Simulation summary

Q: What does r2SCAN molecular dynamics give for the recoil ejection of SiO from the surface of Si0.5Ge0.5(100)-(2×1) with one H on each dimer atom, then O added at 6.5 per nm² (kick along the outward normal to the group SiO as a whole with ligands that it shared with its neighbours, which has 2 Si-Si, 1 Si-Ge and 1 O-Si bonds to the surface and whose Si lies 3.56 Å below the highest atom, 1.22 nm² cell at 0 K) (remark: not checked against measurements)?
A: The outward kinetic energy left to the SiO once it has escaped (estimated after a recoil of 11.18 eV) is 0.93 eV.